Computed values

MACE-MPA-0 (machine-learned potential) run on potassium barium bismuth oxide (KBa2BiO5) (Immm), (010) biaxial strain, ε = -3% finished: volume = 19 Å³ per atom
HISS run on Pt3SiGe (Cmcm) finished: density of states within about 0.4 eV of the Fermi level = 0.280 states/eV per atom, energy of mixing from Pt3Ge2 and Pt3Si2 in the Cmcm structure = -8.128 meV/atom
DFT (r2SCAN) run on ordered Hf0.5Zr0.5O2 (I-4m2), P = 5 GPa finished: change in volume = -2.465 %
rVV10 run on yttrium nitride (Y3N2) (R-3m) finished: lowest optical phonon at the zone centre (negative if imaginary) = 87.47 cm⁻¹
DFT (PBEsol) run on Cs2KRbAg2P2 (Pm) finished: formation energy = -0.3 eV per atom
DFT (PBEsol) run on Mg2TeS (Pm) finished: mean electronic relative permittivity = 5.077, long-wavelength refractive index (mean over directions) = 2.253
DFT (r2SCAN) run on CuBiOTe (P4/nmm), +1.5% [100] uniaxial strain finished: lowest optical phonon at the zone centre (negative if imaginary) = 19.70 cm⁻¹
BEEF-vdW run on Sr3Al2As3P (C2), +2.4% [100] uniaxial strain finished: energy relative to the unstrained cell = 3.173 meV/atom, uniaxial stress, positive in tension = 1.559 GPa
BEEF-vdW run on CaMgLaAg (P4mm) finished: formation energy = -0.2 eV per atom
hybrid DFT (HSE06) run on indium tantalate (Cmmm) (remark: doubtful: it includes the strain energy of another functional's geometry) finished: formation energy = -2.4 eV per atom
DFT (PBEsol) run on ZnHgSe2 (Cm) finished: bulk modulus = 57 GPa
N12 run on Mn3ZnS2Te2 (R3m), lattice fixed to that of Cd3ZnS2Te2 finished: net magnetic moment = 1.8 μB per atom
DFT (r2SCAN) run on lithium iron hafnium oxide (LiFeHf2O6) (R3) (remark: doubtful: two programs disagree under PBEsol) finished: formation energy = -2.9 eV per atom
DFT (PBEsol) run on TaMo2AlB8 (P6/mmm) finished: formation energy = -0.4 eV per atom
r2SCAN+D3(BJ) run on trigonal barium disilicide, (0001) biaxial strain, ε = +1.5% finished: density of states within about 0.2 eV of the Fermi level = 0.334 states/eV per atom, mean Fermi velocity = 5.804 10⁵ m/s, energy relative to the unstrained cell = 4.864 meV/atom, mean in-plane stress, positive in tension = 1.881 GPa
TPSS run on ScZrInGa (P4mm) finished: calculated band gap = 0.0 eV
hybrid DFT (HSE06) run on beryllium mercury zinc selenide (BeHg2Zn2Se5) (I-4m2), +1.2% [100] uniaxial strain finished: volume = 24 Å³ per atom
TM run on LaSi2NbO8 (I-4m2) finished: formation energy = -2.9 eV per atom
DFT (PBEsol) run on calcium hafnium zirconium antimonide (Ca2HfZrSb4) (P2/m) finished: density of states within about 0.2 eV of the Fermi level = 0.233 states/eV per atom, shear modulus (Hill average) = 31.71 GPa, Young's modulus (Hill average) = 80.99 GPa, Poisson's ratio (Hill average) = 0.277, longitudinal speed of sound in a polycrystal = 3.996 km/s, transverse speed of sound in a polycrystal = 2.219 km/s
LDA (VWN) run on Ta2NbAsP2 (Amm2) finished: density of states within about 0.2 eV of the Fermi level = 0.185 states/eV per atom
HISS run on Ga3Al2N4P (Cm) finished: calculated band gap = 2.0 eV
DFT (PBEsol) run on Ga2Al2PAs3 (Fmm2), (001) biaxial strain, ε = -1.5% finished: volume = 22 Å³ per atom
hybrid DFT (HSE06) run on bismuth aluminum telluride (BiAlTe3) (P21/m) finished: volume = 38 Å³ per atom
DFT (LDA) run on CsRbSe (F-43m) finished: formation energy = -1.3 eV per atom